crystal & system & theory & remark & result \\
\hline
H/Si(001)-(2×1) & reaction SiHCl(g) + H* → SiH2Cl* (insertion in a surface bond) at a surface Si atom, surface supercell of 2.36 nm² & rev-vdW-DF2//r2SCAN+rVV10 & not checked against measurements & activation barrier from the adsorbed state 0.19 eV; transition-state energy relative to the separated reactants -0.62 eV; E_a,rev 1.63 eV \\
baddeleyite-type hafnium oxide & Hf-site Os (OsHf), total spin moment of 2 μB in the +2 charge state and 3 μB in the +1 charge state & HSE06 hybrid DFT & a lower electronic state was found; the host also self-traps holes; such energies were too low in their lab check & vertical valence-band-to-defect transition energy, initial charge +2 3.06 eV \\